First-principles data

r²SCAN+rVV10 predicts that LiVO$_3$ (Ama2, No. 40) has an energy of formation of -2.5 eV/atom. r²SCAN gives defect chalcopyrite HgGa$_2$Te$_4$ an energy of formation of -0.4 eV/atom.